DFT results

Task: estimate the PBEsol result for NiTi2 (space group Fm-3m).
Answer: density of states within about 0.2 eV of the Fermi energy 1.793 states/eV per atom

Q: What does SevenNet-l3i5 (machine-learned potential) give for CoTiPSb (space group P3m1) (at 2 GPa)?
A: The volume is 16.0 Å³/atom.

Q: What does r2SCAN give for MgZnSSe (space group P3m1)?
A: The mh* (harmonic average over directions) is 0.455 m0.

Q: What does PBE give for InGaAl2O6 (space group R3)?
A: The volume is 10.1 Å³/atom.

Task: estimate the PBE result for Ti2TaWCo8 (space group R3m) (biaxially strained by -1% in the (0001) plane).
Answer: density of states within about 0.4 eV of the Fermi energy 1.505 states/eV per atom, spin polarisation in the vicinity of the Fermi level -8.53 %, maximum local spin moment 0.312 Bohr magnetons, E(ε) − E(0) 3.801 meV atom⁻¹ and average in-plane stress (σxx + σyy)/2 (tensile > 0) -4.772 GPa

Q: What does PBE give for PbSi3C2Ge2 (space group P3m1) (P = 4 GPa)?
A: The density of states within about 0.2 eV of the Fermi energy is 0.209 states/eV per atom.

Q: What does r2SCAN give for berlinite (AlPO4) (remark: doubtful: it includes the strain energy of another functional's geometry)?
A: The ΔHf is -2.92 eV/atom.
In the lab, AlPO4 (P3121) shows a formation enthalpy of -1734 kJ/mol (hexagonal, 298.15 K).

Task: estimate the PBEsol result for BiInO3 (space group R32).
Answer: ΔHf -1.41 eV/atom

Q: What does PBEsol give for ordered Ta0.5Nb0.5P (space group Imm2) (biaxially strained by +2% in the (001) plane) (remark: without LO-TO splitting)?
A: The highest-frequency Γ mode without LO–TO splitting is 393 cm^-1.

Q: What does PET-OMat-S (machine-learned potential) give for Cd3ZnPbSeTe4 (space group C222)?
A: The ΔHf is -0.41 eV/atom.

Task: estimate the PET-MAD-S 1.6+D3(BJ) (machine-learned potential) result for a sheet of BiInBr6 (remark: without LO-TO splitting).
Answer: highest-frequency Γ mode without LO–TO splitting 202 cm^-1

Task: estimate the rigid-ion Morse (force field) result for MgCoO2 (space group Cm) (+1% biaxial (100) strain at constant perpendicular cell length).
Answer: E(ε) − E(0) 1.812 meV atom⁻¹ and average in-plane stress (σxx + σyy)/2 (tensile > 0) 2.366 GPa